DFT results

Task: estimate the r²SCAN result for Li₉Hg (space group R3̄m).
Answer: share of sunlight that a flat surface absorbs 9 %, plasmonic quality −ε1/ε2 at 555 nm 7.30, reflectance at 555 nm 92 %, transmittance of daylight through a film 10 nm thick 66 %, contrast of the reflectance between polarisations at 555 nm 0 points and ratio of the second-greatest to the greatest of the three principal plasma energies 1

Q: What does r²SCAN give for ZrIn₃SiTe (space group P4/nmm)?
A: The share of sunlight that a flat surface absorbs is 26 %, the plasmonic quality −ε1/ε2 at 633 nm is 0.87, the reflectance at 633 nm is 75 %, the transmittance of daylight through a film 10 nm thick is 20 % and the contrast of the reflectance between polarisations at 633 nm is 2 points.

Q: What does r2SCAN+rVV10 give for SrPt₂Al₂ (space group P4/nmm)?
A: The share of sunlight that a flat surface absorbs is 31 %, the ratio of the second-greatest to the greatest of the three principal plasma energies is 1 and the mean absorption of a small sphere in water from 400 to 700 nm is 30.7 μm² per μm³.

Q: What does r²SCAN give for Pd2SbTe (space group P-6m2)?
A: The share of sunlight that a flat surface absorbs is 29 %, the plasmonic quality −ε1/ε2 at 800 nm is 0.86, the reflectance at 800 nm is 74 %, the transmittance of daylight through a film 10 nm thick is 31 %, the contrast of the reflectance between polarisations at 800 nm is 4 points and the ratio of the second-greatest to the greatest of the three principal plasma energies is 1.